Compound & Space group & Functional & Result \\
\hline
Ca2ZnGe2 & C2/m & r²SCAN & single-crystal elastic constant C46 3.4 GPa \\
AgBiO2 & C2/m & r²SCAN & E_form -0.81 eV per atom \\
La6Ge2Te3Se & C2/m & HSE06 & computed band gap E_g 0.00 eV \\
RhGaGe & F-43m & r²SCAN & volume-normalized absorption cross section of a small nanosphere in water (400–700 nm) 19 μm²/μm³; volume-normalized absorption cross section of a small nanosphere in water (700–1350 nm) 4.7 μm²/μm³ \\